Simulation summary

r2SCAN+rVV10 predicts that the (310) surface of SiCF8 (P-43m) has an ionisation energy of 10.92 eV. r2SCAN gives the TiAlCaN3(001) surface (P21, No. 4) an ionisation energy of 4.14 eV. r2SCAN gives the NbIrRbO6(010) surface (Cm, No. 8) an ionisation energy of 6.85 eV. r2SCAN+rVV10 predicts that the (101) surface of CdAs4 (P41212) has an ionisation energy of 4.88 eV. r2SCAN predicts that the GaAgOS(100) surface (P21/c, No. 14) has an ionisation energy of 5.15 eV. r2SCAN gives the TaHfLaCa3O9(101) surface (P21/c, No. 14) an ionisation energy of 5.41 eV. r2SCAN gives the (11-20) surface of GaGeCN (P3m1) an ionisation energy of 5.52 eV. r2SCAN gives the (01-12) surface of delafossite AgScO2 (R-3m) an ionisation energy of 5.43 eV.